Computed values

Task: estimate the PBE result for NaLi₃Ta₂Nb₂O₁₂ in Cm.
Answer: energy of mixing from Li2TaNbO6 and Na2TaNbO6 in the Amm2 structure 3.937 meV/atom